First-principles data

Formula & Method & Remark & Result \\
\hline
largely disordered Zn3Zr on amorphous HfO2 with 4.5 O/nm² between them & r2SCAN with HSE06 band edges & a learned potential made the glass; doubtful & hole barrier 3.973 eV \\
TaSi$_{2}$ contact on BP(001) & r2SCAN with HSE06 band edges & this method failed a lab check: a barrier's change between two contacts on one III–V crystal; this method failed a lab check: a barrier's change between two nitrides or other such compounds on Si or Ge & electron barrier 1.15 eV; hole barrier 0.79 eV \\
amorphous HfO$_{2}$ covered by crystalline Rh, interfacial oxygen 7 nm⁻² & r2SCAN meta-GGA & a learned potential made the glass & work function of the parted electrode 6.235 eV; unrelaxed work of separation 1.347 J/m² \\
Ca(001) on C(0001) (graphite structure) & r2SCAN+rVV10 & this method failed its lab check & work of separation 0.83 J/m²; work of adhesion (at most twice the metal's surface energy) 0.83 J/m²; contact angle 59 degrees \\
Ni2B on Ge(001) & r2SCAN with HSE06 band edges & this method failed its lab check & electron barrier 0.55 eV; hole barrier 0.11 eV \\
ThH2-type Pt$_{2}$Si(101) covered by RuAl(110) & r2SCAN+rVV10 & this method failed its lab check & work of separation 3.29 J/m²; work of adhesion (at most twice the metal's surface energy) 3.29 J/m²; contact angle 77 degrees \\
film of GdSb(100) on Y$_{3}$Al$_{5}$O$_{12}$(100) & r2SCAN+rVV10 & - & shortest distance across 2.12 Å; interface dipole 0.84 eV \\
bilayer with WS$_{2}$ on top of Cu$_{2}$WS$_{4}$ & r2SCAN+rVV10 & - & binding energy 14.58 meV/Å²; spacing 3.288 Å; interface dipole -0.007 eV \\